DFT results

Q: What does r²SCAN+rVV10 give for a slab model of the antipolar orthorhombic Pbca HfO2 (010) surface (free-standing, 6 cation layers) (Miller indices referred to a 10.0 × 5.2 × 5.0 Å cell, NH substituted for O, 2 per 50 Å² surface cell on each side) (remark: not checked against measurements)?
A: The ⟨q_Bader⟩ of cations in cation layer 1 (surface layer = 1, average of both faces) is 2.55 e, the ⟨q_Bader⟩ of cations in cation layer 2 (surface layer = 1, average of both faces) is 2.63 e and the ⟨q_Bader⟩ of cations in cation layer 3 (surface layer = 1, average of both faces) is 2.66 e.

Task: estimate the harmonic transition-state theory on rev-vdW-DF2 result for the reaction Co(CH2CHCH2)(CO)3* → Co(CO)3* + CH2CHCH2* on Co/Si-terminated CoSi(100) precovered with 6.4 Cl per nm² (supercell area of 1.56 nm²) (remark: this method missed its lab check on clean surfaces' barriers; the surface itself rearranges; the layer rearranges into a higher form than its reference, and a lower one may exist; only an estimate, as no saddle converged; may be too fast, as any rise to the separated fragments isn't counted).
Answer: log₁₀ of the forward rate constant k_f (s⁻¹) at 200 °C -4.0, log₁₀ of the forward rate constant k_f (s⁻¹) at 300 °C -0.8, log₁₀ of the forward rate constant k_f (s⁻¹) at 400 °C 1.4 and log10(s_r) at 300 °C, with s_r the reactive sticking coefficient without blocking by the layer -17.1

Q: What does HSE06 give for Os at the Al position in alpha-alumina (charge +1, spin 1, about C1 symmetry, nucleus: Al with 6 O at 1.83 to 2.00 Å, 2.87 Å from the atom with the most spin) (remark: not fully relaxed; the isotropic part lacks core polarization)?
A: The smallest-magnitude principal value of the ²⁷Al hyperfine tensor is 8.10 MHz, the aluminum-27 A-tensor principal value ranked second by magnitude is 8.27 MHz and the aluminum-27 A-tensor principal value with the largest magnitude is 11.0 MHz.

Q: What does r²SCAN give for an O atom (bonded to 3 Ga; 2.81 Å from the defect) at an O vacancy (charge 0; the missing O was bonded to 2 Ga and 1 Zn; nearest metals Zn at 1.6 Å, Ga at 1.7 Å, Ga at 2.4 Å, Ga at 3.1 Å and Ga at 3.2 Å) in amorphous Ga-Zn oxide (Ga:Zn = 2:1) (remark: such values missed their lab check; a learned potential made the glass)?
A: The nuclear quadrupole coupling constant C_Q of ¹⁷O is 5.72 MHz and the η (EFG) is 0.76.

Task: estimate the PBEsol result for HfB2 (hafnium diboride) [P6/mmm, no. 191] (AlB2 structure, sheared on the (0001) plane in the [2-1-10] direction, all other stresses zero) (remark: not checked against measurements).
Answer: shear strain (engineering) at peak stress 28 %

Task: estimate the r²SCAN ΔSCF on HSE06 geometries result for an O atom (bonded to 2 Si at 1.62 Å with an angle of 128°; 3.1 Å from the defect's centre; 2.1 Å into the amorphous SiO2 from the interface) at an N dangling bond (backed by two Si) with O in place of the N (charge 0; 0.1 Å into the amorphous SiO2 from the interface) in a stack of model of the nitrided Si(110)–SiO2 interface (remark: atoms' shifts narrowly missed their lab check; one small model of the interface).
Answer: O 1s BE shift (reference: mean peak position inside the amorphous SiO2, defect absent) -0.32 eV

Task: estimate the PBEsol on r²SCAN+rVV10 geometries result for a short-circuited TiN(111)/Hf0.5Zr0.5O2(001)/TiN(111) capacitor with a polar Pca2_1 film and Ti-terminated electrodes (8 cation planes thick, ordered alloy, rock-salt TiN strained to fit the film, abrupt single-domain model, polarization counted from cubic fluorite, with 1 O added for each outermost cation at its top interface, polarized toward the top interface) (remark: not checked against measurements; a band edge is near the Fermi level in r2SCAN+rVV10, so carriers may spill into the film; electrons in the film probably pin an interface's barrier; the reference film became distorted at an interface).
Answer: n-type Schottky barrier shift at the top interface with respect to the stoichiometric case -0.05 eV

Q: What does HSE06 give for interstitial H near the Al2O3/Si(001) interface (1.0 Å deep in a-Al2O3 beyond interface no. 2 (lower Si(001) face), attached to 1 O at charge state +1, to 1 Si at charge state -1) (remark: one site in one model; its rebonding leaves an atom further out short of a bond)?
A: The net spin polarization N↑ − N↓ in charge state 0 is 1 μ_B, the minimum bond length at the H atom (H–Si bond), charge state 0 is 1.510 Å, the IAO partial charge on H (charge state 0) is -0.11 e and the largest atomic Hirshfeld spin population, on Si, charge state 0 is 0.46 μ_B.

Task: estimate the r²SCAN result for the B–vacancy complex (B_Si–V_N) in β-silicon nitride (N sublattice position coordinated by 3 Si atoms, mean separation 1.73 Å, total spin magnetization 0 μB (charge state +2), 1 μB (charge state +1)) (remark: one charge is never the lowest (negative U); the carrier changes its orbital on the way; from an extrapolated curve; such barriers missed their lab check, and real ones can be far lower).
Answer: classical barrier for electron capture at charge state +2 (configuration-coordinate diagram) 0.57 eV

Q: What does RPBE//rev-vdW-DF2 give for HF adsorbed on Si-terminated NbSi2(10-12) precovered with 16.3 F per nm² (supercell area of 1.53 nm²) (remark: the same calculation in rev-vdW-DF2 missed its lab check on clean surfaces; the surface itself rearranges; the layer has a lower arrangement that the search missed; may include a further rebuilding of the surface)?
A: The adsorption energy, with more negative values meaning stronger binding is 0.01 eV and the ΔΔE_ads vs. clean surface (positive = weaker binding) is 0.07 eV.

Q: What does HSE06 ΔSCF give for an Al atom (bonded to 1 H at 1.61 Å and 4 O at 1.83 to 1.99 Å; bonded to the added H; 4.7 Å into the amorphous Al2O3 from the interface at the Ga face (0001) of GaN) at interstitial H (charge -1; 4.2 Å into the amorphous Al2O3 from the interface at the Ga face (0001) of GaN) in a stack of Al2O3 layer on the (0001) surface of GaN (remark: atoms' shifts narrowly missed their lab check; one small model of the interface; the glass has partly ordered; the frozen core made Al's shifts 12% off in test molecules)?
A: The Al 2p BE shift (reference: mean peak position inside the amorphous Al2O3, defect absent) is -1.05 eV.

Q: What does rev-vdW-DF2 give for the band of the C-H stretch of CH2 bonded to C and two Mo (the lower in wavenumber of 2 such; one mode per cell) at the reacting site after the step Et* → CH2=CH2* + H* (earlier: Et is adsorbed alone) on clean (110) surface of molybdenum (1.1 nm² surface cell) (remark: not checked against measurements; the product may have lower forms)?
A: The IR intensity per cell with the field normal to the surface is 0.1 km/mol.

Q: What does r²SCAN+rVV10//rev-vdW-DF2 give for CH3OH(ads) → CH2OH(ads) + H(ads) on Ru(10-15) with 1.2 nm⁻² of preadsorbed 2,4-dimethylpentadienyl (1.69 nm² cell, dmpd: 2,4-dimethylpentadienyl) (remark: not checked against measurements)?
A: The ΔE of reaction with adsorbates at infinite separation is -0.36 eV.

Task: estimate the r²SCAN result for an O atom (bonded to 3 In and 1 Zn; 3.09 Å from the defect) at an O vacancy (charge 0; the missing O was bonded to 4 In; nearest metals In at 1.9 Å, In at 2.3 Å, In at 2.5 Å, In at 2.7 Å and Zn at 3.1 Å) in indium zinc oxide (amorphous, 5 In per 1 Zn) (remark: such values missed their lab check; a learned potential made the glass; it may ionize in a larger cell).
Answer: nuclear quadrupole coupling constant C_Q of ¹⁷O -2.09 MHz and η (EFG) 0.88

Q: What does r²SCAN+rVV10 give for the band of the Si-O stretch of OH bonded to Si (mixed with the motion of the slab's own bonds; 2 modes per cell) at the reacting site after the step O-H* + Si(nPr)Cl3 → O-SiCl3* + C3H8 on α-cristobalite SiO2(101) slab bearing 4.9 single silanols (≡Si-OH) per square nanometer of surface (1.6 nm² surface cell) (remark: such values missed their lab check in r2SCAN+rVV10; the product may have lower forms)?
A: The intensity-weighted average harmonic wavenumber is 971 cm-1 and the harmonic frequency ω of the deuterated analog (D for H) is 945 cm-1.

Q: What does HSE06 on r²SCAN+rVV10 geometries give for m-phase Hf0.5Zr0.5O2 (P21/c) containing germanium at 6.25% and titanium at 6.25% of all cations (stress-free, Hf14Zr14Ge2Ti2O64 SQS supercell, one configuration) (remark: not checked against measurements)?
A: The theoretical band gap E_g (counting any defect levels) is 4.67 eV.